CdZnSeTe (space group R3m), (11-20) surface, 8.8 Å film; PBEsol; computed smallest direct gap 1.409 eV